Calculated properties

transition-state theory on ωB97M-V//r²SCAN+rVV10 run on amorphous SiO2 with 4.1 OH per nm², tris(dimethylamino)(methyl)silane adsorbed, 1.45 nm² cell, gas at 10 Pa (remark: not checked against measurements; one patch of a glass that a learned potential made; the slab has a lower form) finished: log10 of the equilibrium fractional coverage by the intact molecule, ignoring reactions (250 °C) = -5.4